Calculated properties

Q: What does RPBE give for tetragonal Mo$_5$Si$_3$ [I4/mcm] (W5Si3-type structure, in tension along [100], other stresses relaxed) (remark: not checked against measurements)?
A: The engineering tensile strain at the peak stress is 17.5 %.

Q: What does DFT-PBEsol give for cubic NiSi$_2$ [Fm$\bar{3}$m] (fluorite-type structure, in tension along [100], other stresses relaxed) (remark: not checked against measurements; in r2SCAN an instability sets in before the peak)?
A: The engineering tensile strain at the peak stress is 62.5 %.

Task: estimate the DFT-r2SCAN result for cubic SiC [F$\bar{4}$3m] (in tension along [210], other stresses relaxed) (remark: not checked against measurements).
Answer: engineering tensile strain at the peak stress 27.5 %

Q: What does DFT-PBEsol give for Ni3Al [Pm-3m] (L12 structure, in tension along [100], other stresses relaxed) (remark: not checked against measurements; in PBEsol an instability sets in before the peak)?
A: The engineering tensile strain at the peak stress is 35 %.

Q: What does DFT-r2SCAN give for tetragonal Ru$_2$Al$_3$ [I4/mmm] (Os2Al3-type structure, in tension along [110], other stresses relaxed) (remark: not checked against measurements; in r2SCAN an instability sets in before the peak)?
A: The engineering tensile strain at the peak stress is 25 %.

Q: What does RPBE give for tetragonal Sn [I4$_1$/amd] (white-tin-type structure, in tension along [100], other stresses relaxed) (remark: not checked against measurements; so low a stress is rough, and there may be a later peak; the structure may change to another form before the highest stress; the functionals may not fail in the same way; the crystal gives way abruptly)?
A: The engineering tensile strain at the peak stress is 1.75 %.

Q: What does DFT-r2SCAN give for cubic AlSb [F$\bar{4}$3m] (in tension along [110], other stresses relaxed) (remark: not checked against measurements)?
A: The engineering tensile strain at the peak stress is 25 %.

Q: What does RPBE give for Pd2Si [P-62m] (Fe2P-type structure, in tension along [2-1-10], other stresses relaxed) (remark: not checked against measurements)?
A: The engineering tensile strain at the peak stress is 13.8 %.

Task: estimate the RPBE result for BeTe [F-43m] (in tension along [100], other stresses relaxed) (remark: not checked against measurements; in r2SCAN an instability sets in before the peak).
Answer: engineering tensile strain at the peak stress 45 %

Q: What does DFT-r2SCAN give for Si [P63/mmc] (hexagonal-diamond structure, in tension along [10-10], other stresses relaxed) (remark: not checked against measurements)?
A: The engineering tensile strain at the peak stress is 22.5 %.

Task: estimate the DFT-PBEsol result for Rh2Si [Pnma] (Co2Si-type structure, axes b < a < c, in tension along [100], other stresses relaxed) (remark: not checked against measurements).
Answer: engineering tensile strain at the peak stress 22.5 %

Q: What does DFT-r2SCAN give for ZnTe [F-43m] (in tension along [110], other stresses relaxed) (remark: not checked against measurements)?
A: The engineering tensile strain at the peak stress is 27.5 %.

Q: What does RPBE give for hexagonal Ti$_5$Si$_3$ [P6$_3$/mcm] (Mn5Si3-type structure, in tension along [0001], other stresses relaxed) (remark: not checked against measurements; in r2SCAN an instability sets in before the peak)?
A: The engineering tensile strain at the peak stress is 22.5 %.

Q: What does rev-vdW-DF2 give for BN [P63/mmc] (layered hexagonal structure, in tension along [10-10], other stresses relaxed) (remark: not checked against measurements)?
A: The engineering tensile strain at the peak stress is 17.5 %.

Task: estimate the RPBE result for tetragonal SiO$_2$ [P4$_2$/mnm] (rutile-type structure, in tension along [001], other stresses relaxed) (remark: not checked against measurements; in r2SCAN an instability sets in before the peak).
Answer: engineering tensile strain at the peak stress 25 %

Task: estimate the RPBE result for cubic V [Im$\bar{3}$m] (in tension along [111], other stresses relaxed) (remark: not checked against measurements; in r2SCAN an instability sets in before the peak).
Answer: engineering tensile strain at the peak stress 37.5 %

Q: What does RPBE give for cubic NbN [Fm$\bar{3}$m] (in tension along [211], other stresses relaxed) (remark: not checked against measurements; in r2SCAN the structure is unstable, or nearly so, even before it's strained; earlier instabilities weren't tested)?
A: The engineering tensile strain at the peak stress is 22.5 %.

Task: estimate the RPBE result for V2AlC [P63/mmc] (MAX-phase structure, in tension along [2-1-10], other stresses relaxed) (remark: not checked against measurements; in r2SCAN an instability sets in before the peak).
Answer: engineering tensile strain at the peak stress 24.1 %

Q: What does DFT-r2SCAN give for cubic CaO [Fm$\bar{3}$m] (in tension along [111], other stresses relaxed) (remark: not checked against measurements; in r2SCAN an instability sets in before the peak)?
A: The engineering tensile strain at the peak stress is 42.5 %.

Q: What does RPBE give for hexagonal Co [P6$_3$/mmc] (in tension along [10-10], other stresses relaxed) (remark: not checked against measurements; in PBEsol an instability sets in before the peak)?
A: The engineering tensile strain at the peak stress is 25 %.

Task: estimate the RPBE result for RhAl [Pm-3m] (in tension along [111], other stresses relaxed) (remark: not checked against measurements; in r2SCAN an instability sets in before the peak).
Answer: engineering tensile strain at the peak stress 25 %

Q: What does DFT-PBEsol give for hexagonal Ge [P6$_3$/mmc] (hexagonal-diamond structure, in tension along [10-10], other stresses relaxed) (remark: not checked against measurements)?
A: The engineering tensile strain at the peak stress is 18.8 %.

Q: What does DFT-r2SCAN give for cubic SrF$_2$ [Fm$\bar{3}$m] (fluorite-type structure, in tension along [111], other stresses relaxed) (remark: not checked against measurements)?
A: The engineering tensile strain at the peak stress is 15 %.